We ran PBEsol on B1 sodium bromide (-2.4% biaxial strain in the (001) plane) and found that its density is 3.398 g/cm³, its mean distance to the nearest neighbour is 2.896 Å, its shortest distance from Na to its first shell of neighbours is 2.896 Å, its longest distance from Na to its first shell of neighbours is 2.998 Å and its strain normal to the (001) plane is 1.044 %. Experiment gives unstrained NaBr (cubic, Fm-3m) a density of 3.203 g/cm³ (298 K).
When GeHfN₈Pb₂Si₂ in Cm, no. 8 is calculated with PBEsol, the density is 8.368 g/cm³, the mean distance to the nearest neighbour is 1.893 Å, the lattice constant a is 10.45 Å, the lattice constant b is 6.269 Å, the lattice constant c is 6.180 Å and the β of the conventional cell is 125.2 °.
When Co₂Fe₃Mn₇ in P4̄m2, no. 115 is calculated with PBEsol, the density is 9.173 g/cm³, the mean distance to the nearest neighbour is 2.413 Å, the lattice constant a is 3.444 Å, the lattice constant c is 10.22 Å and the mean distance from the Mn site to its 12 nearest neighbours is 2.428 Å.
We ran PBEsol on Hf₂O₆PbSr in Fm3̄m, no. 225 and found that its density is 8.927 g/cm³, its mean distance to the nearest neighbour is 2.227 Å, its lattice constant a is 8.225 Å and its mean distance from the Hf site to its 6 nearest neighbours is 2.056 Å.
When ClIO₈Pt in R3, no. 146 is calculated with r2SCAN+rVV10, the density is 5.140 g/cm³, the mean distance to the nearest neighbour is 1.688 Å, the lattice constant a is 4.994 Å, the lattice constant c is 21.79 Å and the mean distance from the Pt site to its 6 nearest neighbours is 2.082 Å.
When FeLa₂O₆Ti in P4/mmm, no. 123 is calculated with PBE, the density is 6.540 g/cm³, the mean distance to the nearest neighbour is 2.096 Å, the lattice constant a is 3.905 Å, the lattice constant c is 7.949 Å and the mean distance from the Fe site to its 6 nearest neighbours is 1.980 Å.
When rock salt silver(I) chloride is calculated with r2SCAN, the density is 5.594 g/cm³, the mean distance to the nearest neighbour is 2.771 Å, the lattice constant a is 5.541 Å and the mean distance from the Ag site to its 6 nearest neighbours is 2.771 Å. As measured, it has a density of 5.55 g/cm³ (cerargyrite, 298 K) and a = 5.55 Å (298 K).
We ran PBE on ClH₂Li₂Sb in Pm, no. 6 (at 7.5 GPa) and found that its density is 3.673 g/cm³, its mean distance to the nearest neighbour is 1.930 Å and its change in volume is -31.60 %.
When AlAs₅In₄ in R3m, no. 160 is calculated with PBEsol, the density is 5.269 g/cm³, the mean distance to the nearest neighbour is 2.579 Å, the lattice constant a is 4.249 Å, the lattice constant c is 52.05 Å and the mean distance from the As site to its 4 nearest neighbours is 2.603 Å.
When antiperovskite Cr₃GaN in Pm3̄m, no. 221 (-1.2% biaxial strain in the (001) plane) is calculated with PBE, the density is 7.262 g/cm³, the mean distance to the nearest neighbour is 2.051 Å, the shortest distance from Ga to its first shell of neighbours is 2.670 Å, the longest distance from Ga to its first shell of neighbours is 2.694 Å and the strain normal to the (001) plane is 0.594 %.
When B2 MnZn (-2.4% biaxial strain in the (001) plane) is calculated with PBE, the density is 7.206 g/cm³, the mean distance to the nearest neighbour is 2.624 Å, the shortest distance from Zn to its first shell of neighbours is 2.624 Å, the longest distance from Zn to its first shell of neighbours is 2.624 Å and the strain normal to the (001) plane is 5.101 %.
When CsCl-type nickel monoaluminide (+1% uniaxial strain along [110]) is calculated with PBE, the density is 5.842 g/cm³, the mean distance to the nearest neighbour is 2.502 Å, the shortest distance from Ni to its first shell of neighbours is 2.502 Å, the longest distance from Ni to its first shell of neighbours is 2.518 Å and the mean transverse strain is -0.250 %. Measurements on unstrained NiAl (Pm-3m) find a density of 5.86 g/cm³.
When Cs₂F₆FeNa in Fm3̄m, no. 225 (-3% biaxial strain in the (001) plane) is calculated with PBEsol, the density is 4.758 g/cm³, the mean distance to the nearest neighbour is 2.198 Å, the shortest distance from F to its first shell of neighbours is 1.954 Å, the longest distance from F to its first shell of neighbours is 1.978 Å and the strain normal to the (001) plane is 3.321 %.
We ran PBEsol on LiMnO₄Sn in Pmc2₁, no. 26 (spins alternating (001) planes) and found that its density is 5.184 g/cm³ and its mean distance to the nearest neighbour is 1.950 Å.
When NbSTe in P3̄m1, no. 164 is calculated with PBE+D3(BJ), the density is 6.413 g/cm³, the mean distance to the nearest neighbour is 2.563 Å, the lattice constant a is 3.497 Å, the lattice constant c is 12.35 Å and the mean distance from the Nb site to its 6 nearest neighbours is 2.627 Å.
We ran PBE on BiO₆Pb₂Ta in Pmm2, no. 25 and found that its density is 8.460 g/cm³, its mean distance to the nearest neighbour is 2.100 Å, its lattice constant a is 3.952 Å, its lattice constant b is 8.046 Å, its lattice constant c is 5.557 Å and its mean distance from the Bi site to its 6 nearest neighbours is 2.473 Å.
When Al₂In₃Sb₅ in I4̄m2, no. 119 is calculated with PBE, the density is 4.947 g/cm³, the mean distance to the nearest neighbour is 2.775 Å, the lattice constant a is 4.575 Å, the lattice constant c is 32.31 Å and the mean distance from the In site to its 4 nearest neighbours is 2.852 Å.
When BaSrTi2O6 in Pmm2 is calculated with PBEsol, the density is 5.623 g/cm³, the mean distance to the nearest neighbour is 2.078 Å, the lattice constant a is 3.933 Å, the lattice constant b is 7.860 Å, the lattice constant c is 3.980 Å and the mean distance from the Sr site to its 8 nearest neighbours is 2.715 Å.
We ran rev-vdW-DF2 on WReSeTe3 in P3m1 and found that its density is 9.449 g/cm³, its mean distance to the nearest neighbour is 2.662 Å, its lattice constant a is 3.535 Å, its lattice constant c is 13.51 Å and its mean distance from the Re site to its 6 nearest neighbours is 2.615 Å.
When ZrSSe in P3m1 is calculated with PBE+D3(BJ), the density is 4.850 g/cm³, the mean distance to the nearest neighbour is 2.598 Å, the lattice constant a is 3.686 Å, the lattice constant c is 5.886 Å and the mean distance from the Zr site to its 6 nearest neighbours is 2.622 Å.
When zinc-blende AlP in F-43m (+1.2% uniaxial strain along [110]) is calculated with PBE, the density is 2.292 g/cm³, the mean distance to the nearest neighbour is 2.385 Å, the shortest distance from Al to its first shell of neighbours is 2.385 Å, the longest distance from Al to its first shell of neighbours is 2.393 Å and the mean transverse strain is -0.300 %. In the lab, unstrained AlP (zincblende, F-43m) shows a density of 2.38 g/cm³.
We ran PBE on CdSSeZn in P3m1, no. 156 and found that its density is 4.835 g/cm³, its mean distance to the nearest neighbour is 2.441 Å, its lattice constant a is 4.118 Å, its lattice constant c is 6.755 Å and its mean distance from the Zn site to its 4 nearest neighbours is 2.471 Å.
When Mo₂S₃Se in P2₁/m, no. 11 is calculated with PBE+D3(BJ), the density is 5.674 g/cm³, the mean distance to the nearest neighbour is 2.419 Å, the lattice constant a is 5.502 Å, the lattice constant b is 3.179 Å, the lattice constant c is 12.28 Å and the β of the conventional cell is 90.46 °.
When CGe₄Pb₃Sn₂ in Imm2, no. 44 is calculated with r2SCAN, the density is 6.968 g/cm³, the mean distance to the nearest neighbour is 2.586 Å, the lattice constant a is 4.210 Å, the lattice constant b is 4.305 Å, the lattice constant c is 30.55 Å and the mean distance from the Pb site to its first shell of neighbours is 2.654 Å.
We ran PBEsol on CuRu in P3m1, no. 156 and found that its density is 10.81 g/cm³, its mean distance to the nearest neighbour is 2.577 Å, its lattice constant a is 2.626 Å, its lattice constant c is 16.94 Å and its mean distance from the Cu site to its 12 nearest neighbours is 2.613 Å.
When 1T-TiSe2 in P-3m1 is calculated with PBE+D3(BJ), the density is 5.558 g/cm³, the mean distance to the nearest neighbour is 2.541 Å, the lattice constant a is 3.482 Å, the lattice constant c is 5.856 Å and the mean distance from the Ti site to its 6 nearest neighbours is 2.541 Å. Experimentally, it has a density of 5.26 g/cm³ (hexagonal) and a = 3.534 Å.
When LaPbTi in P6₃/mmc, no. 194 is calculated with PBEsol, the density is 8.932 g/cm³, the mean distance to the nearest neighbour is 3.047 Å, the lattice constant a is 5.101 Å, the lattice constant c is 6.500 Å and the mean distance from the Ti site to its 3 nearest neighbours is 2.945 Å.
We ran PBEsol on NbO₆Sc₂Sr in Pmc2₁, no. 26 and found that its density is 5.163 g/cm³, its mean distance to the nearest neighbour is 2.105 Å, its lattice constant a is 7.936 Å, its lattice constant b is 5.282 Å, its lattice constant c is 5.623 Å and its mean distance from the Nb site to its 6 nearest neighbours is 2.149 Å.
We ran r2SCAN on Na₂S₄SiSr in I4̄, no. 82 and found that its density is 2.417 g/cm³ and its mean distance to the nearest neighbour is 2.417 Å. When Na2S4SiSr (trigonal, R3c) is measured, the density is 2.638 g/cm³ (calculated from X-ray cell).
When MoS₄W in P3̄m1, no. 164 is calculated with rev-vdW-DF2, the density is 6.305 g/cm³, the mean distance to the nearest neighbour is 2.413 Å, the lattice constant a is 3.169 Å, the lattice constant c is 24.72 Å and the mean distance from the S site to its 3 nearest neighbours is 2.413 Å.
We ran PBEsol on Ni₃PdSi₄ in Pm, no. 6 and found that its density is 6.540 g/cm³, its mean distance to the nearest neighbour is 2.298 Å, its lattice constant a is 5.249 Å, its lattice constant b is 3.353 Å, its lattice constant c is 5.697 Å and its β of the conventional cell is 90.27 °.
When Hg₄PbSeTe₄ in R3m, no. 160 is calculated with PBEsol, the density is 7.495 g/cm³, the mean distance to the nearest neighbour is 2.800 Å, the lattice constant a is 4.560 Å, the lattice constant c is 59.02 Å and the mean distance from the Hg site to its 4 nearest neighbours is 2.789 Å.